Computed values

[HSE06//r2SCAN+rVV10] AlN(10-10), with one NH2 on each top Al and one H on each top N, after replacing 2.2 NH2 per nm² by Br, 0.93 nm² cell: Ev of the slab's upper half relative to E_vac = -6.61 eV, E_LUMO − E_vac for the upper half of the slab = -1.46 eV
[DD-PBE0 on HSE06 geometries] m-ZrO2, F_O–Si_Zr complex, charge 0, spin 1/2, on the O site with 4 Zr at a mean 2.21 Å, about C1 symmetry, nucleus: Zr with 7 O at 2.05 to 2.28 Å, 3.43 Å from the atom with the most spin (remark: this charge is never the stable one; the isotropic part lacks core polarization): ⁹¹Zr anisotropic hyperfine coupling constant b (A∥ = a + 2b) = -1.20 MHz